Computed values

[HSE06 on r2SCAN geometries] In-Ga-Zn oxide (amorphous, 3:1:1 metal atomic ratio), Ga atom (neighbours O at 1.86, 1.87, 1.88 and 1.89 Å; nearest metal Ga at 2.98 Å; 3.97 Å from the defect) at an O vacancy holding one H (charge 0; as H on metal; the missing O was bonded to 2 In, 1 Ga and 1 Zn; nearest metals In at 2.0 Å, In at 2.1 Å, In at 2.5 Å, Zn at 2.6 Å and Ga at 3.2 Å) (remark: not checked against measurements; a learned potential made the glass; this method's Ga and In couplings were 30 to 70% too small in two measured radicals; the isotropic part lacks core polarization; this form is never the stable one in HSE06): isotropic average Tr(A)/3 of the ⁶⁹Ga hyperfine tensor = 45.2 MHz, principal hyperfine parameter Aii(⁶⁹Ga), smallest by absolute value = 41.8 MHz, principal ⁶⁹Ga hyperfine coupling constant of intermediate magnitude = 42.0 MHz, principal ⁶⁹Ga hyperfine coupling constant of largest magnitude = 51.7 MHz
[r2SCAN ΔSCF on r2SCAN+rVV10 geometries] Mo(110) with one threefold-site O atom per two top-layer Mo atoms (2×1 periodicity), Cl atom (bonded to Ti; one of 2 alike) of intact adsorbed TiCl4, surface coverage 0.89 nm⁻² (remark: not checked against measurements; partly dissociated, with a bond stretched by over 18%; at best metastable, as a reacted form is lower): ΔBE(Cl 2p3/2) vs. Cl bonded to Ti in TiCl4(g) (adsorbate-free surface work function Φ added) = -3.00 eV, ΔBE_initial(Cl 2p3/2) vs. Cl bonded to Ti in TiCl4(g), with Φ of the adsorbate-free surface added = -0.70 eV, final-state component ΔE_final of the Cl 2p3/2 shift from Cl bonded to Ti in TiCl4 gas, after addition of the work function of the surface without adsorbate = -2.30 eV
[r2SCAN-D4//ωB97X-D3(BJ)] gas-phase fragmentation of Se(NH2) into atomic selenium and NH2 (remark: not checked against measurements): bond cleavage energy at 0 K = 2.74 eV
[r2SCAN+rVV10] bare tungsten(110), benzotriazole adsorbed, in-plane cell area 1.13 nm²: adsorption energy of the intact molecule, negative when bound = -4.29 eV
[r2SCAN-D4/SMD//B3LYP-D4] aqueous cleavage of the Si-O bond of Si(OH)-O at a corner of the cube Si8O12, whose other corners bear H (a cluster model of SiO2) by HF with H3O⁺, microsolvated by 3 additional H2O, c(preassociated etchant) = 1 mol/L, associative path (remark: this method missed its lab check; in ωB97M-V/SMD it lies below a neighboring minimum, so is no barrier from that side): relative Gibbs energy of TS2 (hydrogen transfer, 25 °C, separated reactants as zero) = 36.9 kJ/mol
[r2SCAN on HSE06 geometries] diamond cubic Si (Fd-3m), Al on Si's site next to B on Si's site, charge -1, spin 1/2, about C3v symmetry, nucleus: Si with 4 Si at 2.36 to 2.40 Å, 3.61 Å from the atom with the most spin, mean of 3 alike (remark: probably depends on the cell's size; the isotropic part lacks core polarization): ²⁹Si isotropic hyperfine coupling constant = -22.6 MHz, ²⁹Si dipolar hyperfine coupling T (A∥ = a_iso + 2T) = -5.91 MHz
[r²SCAN] ruthenium aluminide (Pm-3m, #221), free-standing 1.05 nm thick (110) film, slab of 5 atomic layers, ordered H adlayer (7.9 atoms/nm²) on the top surface, 300 K, transport along [1-10] (remark: not checked against measurements; magnetic here, unlike the bulk, perhaps spuriously; functionals differ widely on its moments): width-normalised ballistic conductance for a chemical potential shift of -0.2 eV = 13.2 G₀/nm, width-normalised ballistic conductance for a chemical potential shift of -0.1 eV = 11.6 G₀/nm, width-normalised ballistic conductance for a chemical potential shift of +0.1 eV = 8.74 G₀/nm, width-normalised ballistic conductance for a chemical potential shift of +0.2 eV = 7.74 G₀/nm
[ωB97M-V//ωB97X-D3(BJ)] gaseous Mg(thd)⁻, anion of: (2,2,6,6-tetramethyl-3,5-heptanedionato)magnesium: 2S+1 (ground state) = 1
[HSE] diamond-cubic germanium, Fe at an interstitial site (Fe_{i}), minimum-energy configuration at every charge state: formation energy change ΔE_form at the VBM for defect charge +1 and a -1.5% hydrostatic change in cell volume = 65 meV, formation energy change ΔE_form at the VBM for defect charge +1 and a +1.5% hydrostatic change in cell volume = -62 meV, change in defect formation energy at -2% biaxial strain in the (001) plane, most favorable orientation, charge state +1, Fermi level at the VBM = 212 meV, change in defect formation energy at +2% biaxial strain in the (001) plane, most favorable orientation, charge state +1, Fermi level at the VBM = 64 meV, strain-induced shift in formation energy for the lowest-energy defect orientation, uniaxial stress along [110], -1% strain, q = +1, EF = E_VBM = 91 meV, strain-induced shift in formation energy for the lowest-energy defect orientation, uniaxial stress along [110], +1% strain, q = +1, EF = E_VBM = 12 meV
[r²SCAN] In-Ga-Zn oxide (amorphous, 1:4:1 metal atomic ratio), O atom (bonded to 2 In and 1 Ga; 3.64 Å from the defect) at interstitial H (charge -1; as H on metal; nearest metals Ga at 1.5 Å, Zn at 1.7 Å, Ga at 2.9 Å, Ga at 3.3 Å and Ga at 3.4 Å) (remark: not checked against measurements; a learned potential made the glass; usually not the lowest form at this charge; without the cell's charged background, about 0.2 eV higher per unit of positive charge; with the core hole its sign may differ): ΔEB(O 1s, initial state) with respect to the pristine-film O average = -0.61 eV, initial-state O 1s core-level binding energy shift relative to the same atom in the defect-free structure = 0.05 eV
[HSE] niobium and nitrogen co-doped monoclinic ZrO2 (P21/c) with cation-site and anion-site dopant fractions of 12.5% and 6.25% respectively, fully relaxed Zr28Nb4O60N4 supercell, one special quasi-random structure: mean strain-clamped static permittivity, electronic plus ionic = 21.5, lowest principal static dielectric constant at constant strain = 17.2, middle eigenvalue of the static dielectric tensor at fixed strain = 22.9, maximum principal static dielectric constant, strain-clamped = 24.5
[transition-state theory on optB88-vdW//r2SCAN+rVV10] a-HfO2 with an OH site density of 6.7 sites/nm², tetrakis(tert-butoxo)hafnium adsorbed on a full inhibitor layer of butanethiol (bound by BuSH + OH* → C4H9S* + H2O; 3.3 per nm²), less one molecule per cell,, in-plane cell area 1.19 nm² (remark: not checked against measurements; crowded by its periodic images; one patch of a glass that a learned potential made; with estimated vibrations): Arrhenius activation energy for molecular desorption (250 °C) = 1.32 eV, log10 k_des (k_des in s⁻¹) for desorption of the intact molecule at 150 °C = 5.1, log10 k_des (k_des in s⁻¹) for desorption of the intact molecule at 250 °C = 8.1, log10 k_des (k_des in s⁻¹) for desorption of the intact molecule at 350 °C = 10.2